Simulation summary

Formula & Space group & System & Method & Remark & Result \\
\hline
Sc2YAl2N5 & R3m & +3% biaxial strain in the (0001) plane, other dimensions held & PET-OMat-S+D3(BJ) (machine-learned potential) & without LO-TO splitting & highest Γ-point phonon frequency 659 1/cm \\
TaGeAs & I4mm, #107 & - & r²SCAN+SOC & - & calculated bandgap 0.00 eV \\
Zr$_{6}$GaGe & P-6m2, #187 & - & PBEsol & without LO-TO splitting & highest Γ-point phonon frequency 231 1/cm \\
WCo$_{3}$Al$_{2}$ & P4/mmm, #123 & - & HSE12s & - & calculated bandgap 0.00 eV \\